Computed values

When the complex formed by a Si monovacancy and a vanadium-on-Si substitution in 4H-SiC (4H polytype, charge -1, spin 1, on the hexagonal site of Si and the quasi-cubic site of Si, about Cs symmetry, nucleus: Si with 4 C at 1.83 to 1.91 Å, 3.68 Å from the atom with the most spin, mean of 2 alike) is calculated with DD-PBE0 on HSE06 geometries (remark: the isotropic part lacks core polarization), the ²⁹Si isotropic hyperfine coupling constant is 11.7 MHz and the A_dip(²⁹Si) (A∥ = A_iso + 2A_dip) is -0.58 MHz. When Se on Si's site next to interstitial O in diamond cubic Si in Fd-3m (charge +1, spin 1/2, about Cs symmetry, nucleus: Si with 3 Si at 2.33 to 2.35 Å and 1 Se at 2.59 Å, with the most spin, mean of 2 alike) is calculated with r2SCAN on HSE06 geometries (remark: probably depends on the cell's size; the isotropic part lacks core polarization), the ²⁹Si isotropic hyperfine coupling constant is -66.1 MHz and the A_dip(²⁹Si) (A∥ = A_iso + 2A_dip) is -18.3 MHz. When a Si monovacancy in HfSiO4 in I4_1/amd, #141 (charge +2, spin 2, about Cs symmetry, nucleus: Si with 5 O at 1.65 to 1.86 Å, part of the defect, 3.28 Å from the atom with the most spin) is calculated with PBEsol on HSE06 geometries (remark: a lower, rearranged state exists; the state is in doubt; the isotropic part lacks core polarization), the ²⁹Si isotropic hyperfine coupling constant is 9.60 MHz and the A_dip(²⁹Si) (A∥ = A_iso + 2A_dip) is -0.09 MHz. We ran DFT-HSE06 on Al on Si's site next to Mg on Si's site in beta-Si3N4 in P63/m (charge 0, spin 1/2, about C1 symmetry, nucleus: Si with 4 N at 1.72 to 1.74 Å, 1.73 Å from the atom with the most spin, mean of 2 alike) (remark: the isotropic part lacks core polarization) and found that its ²⁹Si isotropic hyperfine coupling constant is 27.3 MHz and its A_dip(²⁹Si) (A∥ = A_iso + 2A_dip) is 0.30 MHz. When the Zr–P complex (Zr(Si)–P(Si)) in α-quartz SiO2 in P3_221, #154 (charge 0, spin 1/2, about C1 symmetry, nucleus: Si with 4 O at 1.60 to 1.63 Å, 3.0 Å from the atom with the most spin) is calculated with r2SCAN on HSE06 geometries (remark: this charge is never the stable one; the isotropic part lacks core polarization), the ²⁹Si isotropic hyperfine coupling constant is -7.84 MHz and the A_dip(²⁹Si) (A∥ = A_iso + 2A_dip) is -0.64 MHz.